Computed values

We ran r2SCAN+rVV10 on rev-vdW-DF2 geometries on an ordered monolayer of the aminosilane C10H12F5NSi (O-H* + R-SiMe2(NMe2) → O-SiMe2R* + HNMe2, R = pentafluorophenyl) on hydroxylated α-Al2O3(0001) (15.3 bridging OH/nm²) (2.04 molecules/nm², 2 per cell) (remark: this kind of calculation missed its lab check; such changes were mostly too negative) and found that its change in work function on coating (the step in the vacuum level, with no band bending) is 1.00 eV. We ran optB88-vdW on rev-vdW-DF2 geometries on an ordered monolayer of the phosphonic acid C12H24F3O3P (R-PO(OH)2 → RPO3H* + H*, R = 12,12,12-trifluorododecyl, H* on a surface anion) on bare (10-10) surface of AlN (2.59 molecules/nm², 2 per cell) (remark: this kind of calculation missed its lab check; such changes were mostly too negative; protons moved, so the layer isn't quite the equation's product) and found that its change in work function on coating (the step in the vacuum level, with no band bending) is 1.49 eV. When an ordered monolayer of the alkyne C10H18 (R-C≡CH → RCC* + ½ H2, R = octyl) on bare Ta(110) surface (3.72 molecules/nm², 2 per cell) is calculated with rev-vdW-DF2 (remark: this kind of calculation missed its lab check; such changes were mostly too negative), the change in work function on coating is -1.01 eV. We ran optB88-vdW on rev-vdW-DF2 geometries on an ordered monolayer of the sulfonic acid C12H26O3S (R-SO3H → RSO3* + H*, R = dodecyl, H* on a surface anion) on bare (110) surface of RuO2 (5.1 molecules/nm², 2 per cell) (remark: this kind of calculation missed its lab check; r2SCAN+rVV10's magnetism here may be an artefact; such changes were mostly too negative; noisy by about 0.05 eV; not every molecule is bonded to the surface; protons moved, so the layer isn't quite the equation's product; without spin, though the layer may be magnetic) and found that its change in work function on coating is -1.00 eV. We ran r2SCAN+rVV10 on rev-vdW-DF2 geometries on an ordered monolayer of the thiol C4H10S (R-SH → RS* + ½ H2, R = butyl) on bare Nb(110) surface (3.72 molecules/nm², 2 per cell) (remark: this kind of calculation missed its lab check; such changes were mostly too negative) and found that its change in work function on coating is -2.04 eV. When an ordered monolayer of the thiol C11H25NS (R-SH → RS* + ½ H2, R = 11-aminoundecyl) on bare Ni(111) (5.5 molecules per nm², 2 per cell) is calculated with r2SCAN+rVV10 on rev-vdW-DF2 geometries (remark: this kind of calculation missed its lab check; such changes were mostly too negative), the change in work function on coating is -1.51 eV. We ran optB88-vdW on rev-vdW-DF2 geometries on an ordered monolayer of the carboxylic acid C19H38O2 (R-COOH → RCOO* + ½ H2, R = octadecyl) on uncoated beta-Mo2N(001) (3.69 molecules/nm², 2 per cell) (remark: this kind of calculation missed its lab check; r2SCAN+rVV10's magnetism here may be an artefact; such changes were mostly too negative; noisy by about 0.05 eV) and found that its change in work function on coating is -0.86 eV. We ran r2SCAN+rVV10 on rev-vdW-DF2 geometries on an ordered monolayer of the carboxylic acid C7HF5O2 (R-COOH → RCOO* + H*, R = pentafluorophenyl, H* on a surface anion) on bare GaN(10-10) (4.06 molecules per nm², 2 per cell) (remark: this kind of calculation missed its lab check; such changes were mostly too negative) and found that its change in work function on coating (the step in the vacuum level, with no band bending) is 0.44 eV.